First-principles data

Task: estimate the r2SCAN+D3(BJ)-ATM result for vanadium incorporated on the Ta sublattice in TaMoS3Te (space group P3m1, #156) (1-in-4 replacement) (remark: doubtful).
Answer: substitution energy 0.36 eV

Q: What does r2SCAN+D3(BJ) give for Ge substituting for In (next to 3 P and 1 Sb) in In4P2AsSb (space group R3m) (1 in 16) (remark: doubtful: it includes the strain energy of another functional's geometry)?
A: The substitution energy is 1.55 eV.

Task: estimate the PBEsol result for Pt substituting for Pd in Pd (space group Fm-3m) (1 in 27).
Answer: substitution energy -0.09 eV

Task: estimate the LDA result for the point defect As_Se in Zn2SeTe (space group R3m, #160) (1-in-7 replacement) (remark: doubtful: it includes the strain energy of another functional's geometry).
Answer: substitution energy 1.60 eV